At the LC-ωPBE-D3(BJ)/SMD//B3LYP-D4 level, Si-Br bond cleavage in SiH2(SiH3)-Br (cluster model of halogen-etched Si) by aqueous OH⁻ (3 further explicit waters, etchant at 1 mol/L, direct path with no adduct) (remark: this method missed its lab check; the change with temperature is unreliable; rough, as its top isn't a saddle) shows a log10 of the Eyring rate per bond in s⁻¹ (80 °C, 1 mol/L of etchant) of 6.7.